DFT results

At the MS2 level, a neutral Al-on-As antisite in Al3PAs2 in I-4m2 (30-atom cell) shows a total spin magnetic moment of the cell of 2 Bohr magnetons and a maximum atom-resolved spin moment of 0.163 Bohr magnetons.
According to PET-OMAD-S (machine-learned potential), a neutral Hf monovacancy (VHf) in ordered Hf₀.₅Zr₀.₅N in P-6m2 (relative to the pure elements, supercell of 36 atoms) has a formation energy E_f of 4.8 eV.
According to rev-vdW-DF2, NbWS₂Te₂ in P-6m2 has a heat of formation of -0.6 eV atom⁻¹.
At the AM05 level, AgBr in F-43m shows a Hill shear modulus of 4.14 GPa, a VRH Young's modulus of 11.91 GPa, an elastic stiffness c11 of 34.70 GPa, an elastic stiffness c12 of 31.05 GPa, an elastic stiffness c44 of 7.09 GPa and a Voigt-Reuss-Hill Poisson ratio ν_VRH of 0.439. When AgBr (Fm-3m) is measured, the shear modulus is 8.8 GPa and the Young's modulus is 24.7 GPa. When AgBr (rock salt, Fm-3m) is measured, the Poisson's ratio is 0.398 (298 K, Hill average of single-crystal constants, ultrasonic pulse).